crystal  system  method  remark  integrated s spin density within the atom's PAW sphere [electrons]  p-orbital spin population in the atom's PAW sphere [electrons]
amorphous Ga-Zn oxide (Ga:Zn = 1:2)  O atom (neighbours Ga at 1.83 Å (which has 3 O), Ga at 1.88 Å (5 O), Zn at 2.01 Å (4 O); 2.88 Å from the defect) at an O vacancy holding one H (charge 0; as H on metal; the missing O was bonded to 3 Ga; nearest metals Ga at 1.7 Å, Ga at 1.9 Å, Ga at 2.3 Å, Zn at 3.4 Å and Zn at 3.7 Å)  LAK on r2SCAN geometries  a learned potential made the glass; it may ionize in a larger cell; this form is never the stable one in HSE06  0.010  0.040